Computed values

Within r2SCAN, Nd3S4 (I-43d) is found to have an interband ε2 (0.5 eV) of 12, an interband ε2 (0.75 eV) of 3.0, an interband ε2 (1 eV) of 4.9, an interband ε2 (1.25 eV) of 9.3, an interband ε2 (1.5 eV) of 2.3 and an interband ε2 (2 eV) of 3.2.
Within r2SCAN, Ba2AgAu6Si (R-3m) is found to have an interband ε2 (3 eV) of 6.4 and an interband ε2 (5 eV) of 4.9.
BaLaPt₂ (R-3m, No. 166) was studied in r2SCAN, where its interband ε2 (0.5 eV) equals 1.7, its interband ε2 (0.75 eV) equals 2.0, its interband ε2 (1 eV) equals 1.6, its interband ε2 (1.25 eV) equals 2.4, its interband ε2 (1.5 eV) equals 8.4 and its interband ε2 (2 eV) equals 10.
Ni₇Ti (Fm-3m, No. 225) was studied in r2SCAN, where its interband ε2 (3 eV) equals 18 and its interband ε2 (5 eV) equals 7.2.
Within r2SCAN, InRh₂Ti (I4/mmm, No. 139) is found to have an interband ε2 (3 eV) of 23 and an interband ε2 (5 eV) of 8.1.
Within r2SCAN, Be₃LuNi₂ (P6/mmm, No. 191) is found to have an interband ε2 (3 eV) of 11 and an interband ε2 (5 eV) of 6.0.
La2Ni4PtAs3 (P-4m2) was studied in r2SCAN, where its interband ε2 (3 eV) equals 10 and its interband ε2 (5 eV) equals 8.4.
YbAu3 (Pmmn) was studied in r2SCAN, where its interband ε2 (3 eV) equals 6.3 and its interband ε2 (5 eV) equals 5.8.